Calculated properties

C6H4ClNO2 [P1, triclinic], under an applied pressure of 2 GPa by LDA → electron effective mass 3.40 electron masses